Simulation summary

formula & symmetry & case & functional & remark & conduction band minimum below the vacuum level [eV] \\
\hline
ScGeBiTe4 & R3m & sheet, 1 layer & vdW-DF2 & doubtful & 4.93 \\